Simulation summary

## anatase TiO2 with 2 B for Ti and 1 O vacancy in 16 formula units, lowest arrangement found, stress-free, space group P-1
r²SCAN+rVV10 results
remark: not checked against measurements
mean Ti–X distance (X = bonded atom): 1.931 angstrom
effective coordination number of Ti: 5.6
mean B–X distance (X = bonded atom): 1.372 angstrom
effective coordination number of B: 3

## clean W(110) surface, tetrakis(dimethylamido)hafnium adsorbed on a full inhibitor layer of 1,2-ethanedithiol (bound by ethanedithiol → C2H4* + 2 S* + H2; 2.0 per nm²), less one molecule per cell,, lateral cell area 1.48 nm², under 10 Pa of gas
transition-state theory on optB88-vdW//r²SCAN+rVV10 results
remark: not checked against measurements; with estimated vibrations
log10 θ_mol,eq (fractional, non-reactive) at 250 °C: -4.9

## cobalt at the Σ5 (210)[001] symmetric tilt grain boundary in bcc niobium, 1 solute atom per 0.98 nm²
RPBE results
remark: only its sign in r2SCAN was checked against measurements; the two sides sheared, so it depends on the coverage
Δ(2γ_int) per solute atom in the Rice-Wang model, solute at its most stable site on either fracture surface (negative = embrittling): 0.60 eV

## otherwise bare Si(001)-(2×1), reaction BH2* → BH* + H* (decomposition of an adsorbed fragment; the group's H moves to a surface Si atom that is three or more bonds from its site, and its B atom bonds to a surface Ge atom that is bonded to its site) at the two atoms of one dimer (Ge-BH2 and Ge-H), surface supercell of 2.36 nm²
r²SCAN+rVV10 results
remark: this method missed its lab check on barriers; a state with two lone dangling bonds may have a lower, spin-polarized form; the surface rearranged as it relaxed
activation barrier: 1.51 eV
backward reaction barrier: 1.32 eV

## a Si dangling bond (backed by three Si) with added F near the interface of Al2O3 on Si(001), 0.9 Å into the Si from interface 1, the upper (001) face of Si against Al2O3
HSE06 results
remark: one site in one model; the site was built around H, so may be tight; a lower structure may be missing; the passivant also bonds to other atoms; not checked against measurements
binding energy with respect to atomic F (positive = exothermic binding), q = 0 → 0: 5.25 eV
Eb vs. free F atom (EF = EV of Si, positive if bound): 5.20 eV
F binding energy with respect to the isolated atom, Fermi energy at the centre of the Si band gap (positive if binding is favourable): 5.25 eV
Eb vs. free F atom (EF = EC of Si, positive if bound): 4.72 eV

## monoclinic ZrO2 in P21/c, Si on Zr's site next to interstitial O, charge -2, on the O site with 3 Zr at 2.05 to 2.16 Å, atom: Zr with 8 O at 2.05 to 2.36 Å, 1.9 Å from the defect
r²SCAN ΔSCF results
remark: such values missed their lab check, which had only other elements
Zr 3d binding energy shift with respect to the pristine bulk: -0.47 eV
initial-state term of ΔEB(Zr 3d) (defective minus perfect crystal): -0.38 eV
final-state relaxation contribution to the Zr 3d BE shift from the perfect-lattice value: -0.09 eV

## amorphous oxide with a metal composition of In:Ga:Zn = 10:1:1, O vacancy (charge +1)
r2SCAN results
remark: not checked against measurements; a learned potential made the glass; such forms are almost never the stable ones; some sites may ionize in a larger cell; some sites ionize in HSE06
σ of the entire EPR pattern (In, Ga and H hfs), avg. of 9 sites: 215.5 mT
standard deviation σ of the entire electron paramagnetic resonance spectrum due to indium, gallium and hydrogen hyperfine splittings, smallest of 9 sites: 46.4 mT
maximum standard deviation of the full EPR spectrum due to In, Ga and H hyperfine coupling among 9 sites: 464.0 mT
1σ variation in the total rms hyperfine broadening of the ESR spectrum by In, Ga and H nuclei over 9 sites: 141.9 mT

## bond cleavage in Ta(CH3)(NH2)Cl2* yielding Ta(CH3)(NH)Cl2* + H* on ε-TaN(10-11) terminated by N atoms
rev-vdW-DF2 results
remark: this method missed its lab check
activation energy from the adsorbed reactant: 0.97 eV

## amorphous Al2O3 with 7.2 F/nm², ligand transfer F* + SnCl4 → Cl* + SnFCl3, which hands Cl to a top Al atom (originally bonded to 2 O and 2 F), cell area 1.11 nm²
r²SCAN+rVV10 results
remark: one patch of a glass that a learned potential made; the surface is metastable, as it has a lower form
ΔE_ZPE for the barrier measured from the adsorbed state: -0.01 eV
zero-point correction to the apparent activation barrier, measured from the separated reactants: 0.01 eV
ΔZPE_ads (before reaction): 0.03 eV
reaction ZPE change, ΔZPE_rxn (separated products minus separated reactants): -0.01 eV

## zircon-type ZrSiO4, Na hopping between interstitial positions, path: the lowest for long-range travel along one line, charge +1
PBEsol results
remark: not checked against measurements
migration energy ΔEm: 0.15 eV
migration volume ΔVm = ∂Em/∂P: 0.5 Å^3
∂Em/∂ε_biax in the (001) plane, tensile strain positive: -23 meV/%
strain coefficient of the migration energy under uniaxial tension along [100]: -11 meV/%

## formation of neutral [Sr(HPO4)(H2O)7] and H⁺ from the [Sr(H2PO4)(H2O)7]⁺ cation in water, ligand, in any protonation state: phosphate
LC-ωPBE-D3(BJ)/SMD//B3LYP-D4 with no outer waters and a literature proton hydration energy results
remark: the same calculation in ωB97M-V/SMD missed its lab check; the method's mean absolute error on like measurements is 4.1 log units
pK_a at 25 °C: 8.6

## Ni2CaSi2 in I4/mmm, No. 139, J ∥ [1-11] on (110), single crystal, Fuchs-Sondheimer-type diffuse surfaces with p = 0
r²SCAN + a Boltzmann size-effect model results
remark: not checked against measurements; its bulk resistivity comes from a calculation that missed its lab check
film resistivity ρ at t = 5 nm, T = 295 K: 19.5 uOhm cm
film resistivity ρ at t = 10 nm, T = 295 K: 16.1 uOhm cm
film resistivity ρ at t = 20 nm, T = 295 K: 14.1 uOhm cm

## vapor-phase conversion of CuI and Zn(C2H5)2 into Cu(C2H5) and Zn(C2H5)I by exchange of ligands
ωB97X-D3(BJ) results
distance between the Cu and I atoms of the reacting bond in the first reactant: 2.37 angstrom
Cu–I Mayer bond order in the first reactant (reacting bond): 1.04
atomic charge of Cu in the first reactant from Hirshfeld population analysis: 0.36 e
reacting Zn-C bond distance in reactant 2: 1.96 angstrom
Mayer bond index for the Zn-C bond that reacts in the second reactant: 0.97
Hirshfeld atomic charge q(Zn) in the second reactant: 0.48 e

## amorphous InGaZnO4 generated with a cooling rate of 270 K/ps, Ga atom (bonded to 5 O; 2.47 Å from the defect) at interstitial H (charge -1; as a hydroxyl; nearest metals Ga at 2.5 Å, Ga at 2.6 Å, Zn at 2.6 Å, Ga at 2.8 Å and Zn at 2.9 Å)
LAK on r²SCAN geometries results
remark: such values missed their lab check; a learned potential made the glass; it may ionize in a larger cell; metals trap two of the electrons, and in HSE06 such forms are almost never as stable as charge +1
nuclear quadrupole coupling constant C_Q of ⁷¹Ga: -15.8 MHz

## CH3CH2CH2C(ads) on Ru(10-15)
RPBE//rev-vdW-DF2 results
remark: the same calculation in rev-vdW-DF2 missed its lab check
formation energy (reference species: CH4(g), H2(g)): 3.45 eV

## TiF4* + SiCl3* → TiF3* + SiCl3F* on C54-TiSi2(111) (Si termination)
RPBE//rev-vdW-DF2 results
remark: a lower path, on which other bonds change too, may exist; further bonds break past the saddle
ETS − EIS, with the reactants adsorbed separately as the initial state: 2.23 eV

## freestanding (100)-oriented rutile TiO2 (P42/mnm) film 6 cation layers thick, +2% in-plane biaxial strain, unpassivated
r²SCAN on r²SCAN+rVV10 geometries results
remark: not checked against measurements
surface energy (mean of both faces, relative to the equally strained crystal): 0.86 J m⁻²
abs(E_vac(top face) − E_vac(bottom face)): 0.00 eV

## stepped silicon (001)-(2×1) surface, rebonded SB edge structure, all other surface sites capped by H, reaction SiCl4(g) → SiCl3* + Cl* (dissociative adsorption) at the two atoms of the upper terrace's last dimer (bare Si and bare Si), surface supercell of 4.73 nm²
r²SCAN+rVV10 results
R(Si-Si) in the transition-state geometry, new bond: 2.95 angstrom
TS distance between the Cl and Si atoms that become bonded: 3.76 angstrom
transition-state interatomic distance of the Si–Cl bond broken in the reaction: 2.07 angstrom
lower bound on the imaginary frequency of the transition state: 129 cm-1

## step in which adsorbed CNC(CH3)NCHO and adsorbed O react to give adsorbed CNC(CH3)NCO and adsorbed OH on Ir(111)
harmonic transition-state theory on rev-vdW-DF2 results
remark: this method missed its lab check on barriers
log10(kf/s⁻¹) at 200 °C, per site at unit coverages: -7.8
log10(kf/s⁻¹) at 300 °C, per site at unit coverages: -3.9
log10(kf/s⁻¹) at 400 °C, per site at unit coverages: -1.2
log10 of the reverse rate constant in s⁻¹ at 300 °C, per site at unit coverages: -4.9

## clean Cu(111) surface, full inhibitor layer of benzenethiol (bound by PhSH → C6H5S* + ½ H2), 1.48 nm² supercell, coverage of 5.4 molecules/nm²
rev-vdW-DF2//r²SCAN+rVV10 results
remark: r2SCAN+rVV10 missed its lab check on layers' densities and losses; the full layer is bonded otherwise than a lone molecule
mean energy of reaction per molecule: -1.16 eV
reaction energy for refilling the vacancy left by the most weakly bound molecule: -0.94 eV

## the aqueous half-reaction [MoCl3(OH)2(H2O)]⁻ + H⁺ + e⁻ ⇌ [MoCl3(OH)(H2O)2]⁻
ωB97M-V/C-PCM//B3LYP-D4 with no outer waters results
remark: the same calculation in ωB97M-V/SMD missed its lab check
standard reduction potential E° versus the standard hydrogen electrode: 0.05 V

## 4H-silicon carbide, migration of the Ga_Si–Vac_Si pair, path: the lowest for long-range travel within one plane, charge -1
r2SCAN results
remark: a rival form or path lies close; the pair may not be bound; not checked against measurements
migration volume ΔVm = ∂Em/∂P: 10.8 Å^3

## amorphous SiO2 with 4.1 Si-CH3 per nm², surface Si atom (bonded to 2 O and C, and to Cl of the adsorbate; 1.9 Å below the adsorbate-free surface's top heavy atom) beside reacted HfCl4 (split into Cl3Hf (on O) and Cl (on Si)), coverage 0.69 per nm²
r²SCAN+rVV10 results
remark: one small patch, and a learned potential made the glass; other products may be lower
smallest bond length d(Si–O): 1.62 angstrom
largest bonded Si–O distance: 1.65 angstrom
interatomic distance between bonded Si and C atoms: 1.84 angstrom
bond length between surface Si and adsorbate Cl: 2.05 angstrom

## W_i in amorphous W2N, relaxed from the largest voids, site-averaged
r2SCAN results
remark: a learned potential made the glass
q_Bader(W) at the energy minimum: 1.23 e
Bader atomic volume of W in the relaxed resting position: 14.0 Å^3
W magmom, relaxed site: 0.0 Bohr magnetons
equilibrium distance between W and the closest atom: 1.96 angstrom

## face-centered cubic rhodium, Ir_Rh defect
r2SCAN results
remark: the same calculation in PBEsol missed its lab check
isotropic elastic dipole (positive for lattice expansion): 0.8 eV

## 4-layer stack of MoSi2N4 in AbBcBbA BcCaCcB CaAbAaC AbBcBbA stacking, stacking notation starts at the bottom, capitals mark anions
optB86b-vdW results
remark: not checked against measurements
interlayer gap d between layers 1 and 2 from the bottom, measured between facing atomic planes: 2.986 angstrom
interlayer gap d between layers 2 and 3 from the bottom, measured between facing atomic planes: 2.984 angstrom
interlayer gap d between layers 3 and 4 from the bottom, measured between facing atomic planes: 2.986 angstrom

## surface reaction SiCl3N(C(CH3)(NCH(CH3)2))(CH(CH3)2)(ads) → SiCl2N(C(CH3)(NCH(CH3)2))(CH(CH3)2)(ads) + Cl(ads) on NiSi2(111) (Si termination)
rev-vdW-DF2 results
remark: this method missed its lab check; the saddle is mainly another motion than the bond's breaking
apparent activation barrier, referenced to the gas-phase reactant: 0.32 eV

## amorphous Hf2Si2O5N2, reaction Hf-O + H2O → Hf-OH + H-O of one molecule with one Hf-O bond, lowest found in a search over such bonds
r²SCAN+rVV10 results
remark: this method missed its lab check on reaction energies; a learned potential made the glass; the search is unsure in glasses with a metal; the attacked bond doesn't fully break
ΔrE relative to the infinitely separated molecule and glass, negative if exoergic: -2.45 eV

## isolated neutral Ca–Te atom pair, lowest electronic state found, unrestricted calculation
scalar-relativistic ωB97M-V results
remark: unlike r2SCAN's
number of unpaired electrons (nα − nβ) at r = 0.35 Å: 0.00
number of unpaired electrons (nα − nβ) at r = 1.4 Å: 0.00

## P-doped 2H-WS2 (P63/mmc) with 2.08% of S sites substituted (7.7×10²⁰ cm⁻³), layered bulk, neutral dopants in a periodic supercell, undoped r2SCAN+rVV10 lattice parameters, without SOC
r²SCAN on r²SCAN+rVV10 geometries results
remark: the same calculation in HSE06 missed its lab check
optical effective mass along c of the undoped host in the rigid-band approximation at the same hole concentration: 0.957 m0
optical mass m*_opt normal to c (undoped host, rigid bands, same hole concentration): 0.728 m0

## clean InP(110) surface, reaction Ga(CH3)3(g) → Ga(CH3)2* + CH3* (dissociative adsorption; Ga(CH3)2 goes to the P atom and CH3 to the In atom) at two bonded surface atoms (bare In and bare P), simulation cell of area 1.47 nm²
r²SCAN+rVV10 results
remark: charges from the smooth valence density
Bader charge QB (reacting P, TS): -1.00 e
Bader charge QB (reacting In, TS): 0.97 e
Bader charge QB (reacting Ga, TS): 1.20 e
Bader charge QB (reacting C, TS): -0.51 e

## pseudomorphic Ni overlayer on clean cubic TaN(100), 1-ML overlayer
r²SCAN+rVV10 results
remark: depends on the slab's thickness, as the crystal is unstable; includes a change of the substrate itself; a soft, vacancy-free slab, unlike the real crystal; the slab's layers can slide, which moves energies by 0.2 eV
vacuum level relative to the Fermi level: 4.75 eV
shortest bond from the contact layer to a substrate N atom: 1.92 angstrom
Bader charge q per atom, first atomic layer: -0.14 e
top-layer spin magnetic moment per atom (Hirshfeld, absolute value): 0.16 Bohr magnetons
top-layer d-band center, εd − EF: -1.49 eV